Calculated properties

Formula	Space group	Theory	Result
Sc4Ge2C	#139	DFT (r2SCAN)	field gradient Vzz (Ge) -5.45 ×10²¹ V/m²; field gradient's asymmetry (Ge) 0.00; quadrupole coupling size (Ge) 25.8 MHz; highest NQR line (Ge) 4.31 MHz; field gradient Vzz (C) 1.09 ×10²¹ V/m²; field gradient's asymmetry (C) 0.00
Ga2MoO6	P42/mnm	DFT (r2SCAN)	field gradient Vzz (Ga) -0.40 ×10²¹ V/m²; field gradient's asymmetry (Ga) 0.80; quadrupole coupling size (Ga) 1.66 MHz; highest NQR line (Ga) 0.913 MHz; field gradient Vzz (Mo) 3.35 ×10²¹ V/m²; field gradient's asymmetry (Mo) 0.94
KMgPuCl6	#163	r2SCAN+U	field gradient Vzz (K) -0.36 ×10²¹ V/m²; field gradient's asymmetry (K) 0.24; quadrupole coupling size (K) 0.525 MHz; highest NQR line (K) 0.265 MHz; field gradient Vzz (Mg) -0.064 ×10²¹ V/m²; field gradient's asymmetry (Mg) 0.45
Sc3Rh2PdSn3	#189	DFT (r2SCAN)	field gradient Vzz (Sc) 2.03 ×10²¹ V/m²; field gradient's asymmetry (Sc) 0.29; quadrupole coupling size (Sc) 10.8 MHz; highest NQR line (Sc) 2.30 MHz; field gradient Vzz (Rh) 13.7 ×10²¹ V/m²; field gradient's asymmetry (Rh) 0.00
La2AgAu3Ge4	#115	DFT (r2SCAN)	field gradient Vzz (La) 3.83 ×10²¹ V/m²; field gradient's asymmetry (La) 0.04; quadrupole coupling size (La) 19.1 MHz; highest NQR line (La) 4.09 MHz; field gradient Vzz (Ag) -4.03 ×10²¹ V/m²; field gradient's asymmetry (Ag) 0.00
C12H14N2O4SZn	#2	r2SCAN+rVV10	field gradient Vzz (Zn) -3.05 ×10²¹ V/m²; field gradient's asymmetry (Zn) 0.39; quadrupole coupling size (Zn) 8.99 MHz; highest NQR line (Zn) 2.62 MHz; field gradient Vzz (S) -21.1 ×10²¹ V/m²; field gradient's asymmetry (S) 0.02
FrNiFeF6	#74	r2SCAN+U	field gradient Vzz (Fe) 4.28 ×10²¹ V/m²; field gradient's asymmetry (Fe) 0.09
VRhPdZn	#99	DFT (r2SCAN)	field gradient Vzz (Pd) 2.74 ×10²¹ V/m²; field gradient's asymmetry (Pd) 0.03; quadrupole coupling size (Pd) 43.7 MHz; highest NQR line (Pd) 13.1 MHz; field gradient Vzz (Zn) -0.83 ×10²¹ V/m²; field gradient's asymmetry (Zn) 0.30
BaPdZrTe3	P21/m	r2SCAN+rVV10	field gradient Vzz (Ba) -4.00 ×10²¹ V/m²; field gradient's asymmetry (Ba) 0.93; quadrupole coupling size (Ba) 22.8 MHz; highest NQR line (Ba) 12.9 MHz; field gradient Vzz (Pd) 2.04 ×10²¹ V/m²; field gradient's asymmetry (Pd) 0.46
Ba4CaCl10	#166	r2SCAN+rVV10	field gradient Vzz (Ca) -1.62 ×10²¹ V/m²; field gradient's asymmetry (Ca) 0.00; quadrupole coupling size (Ca) 1.60 MHz; highest NQR line (Ca) 0.342 MHz
Ta2RhCu	#99	DFT (r2SCAN)	field gradient Vzz (Rh) -8.86 ×10²¹ V/m²; field gradient's asymmetry (Rh) 0.00; field gradient Vzz (Cu) -0.75 ×10²¹ V/m²; field gradient's asymmetry (Cu) 0.00; quadrupole coupling size (Cu) 3.97 MHz; highest NQR line (Cu) 1.99 MHz
Na2CaMgBi2	#26	r2SCAN+rVV10	field gradient Vzz (Ca) 0.85 ×10²¹ V/m²; field gradient's asymmetry (Ca) 0.30; quadrupole coupling size (Ca) 0.838 MHz; highest NQR line (Ca) 0.178 MHz; field gradient Vzz (Mg) 0.83 ×10²¹ V/m²; field gradient's asymmetry (Mg) 0.90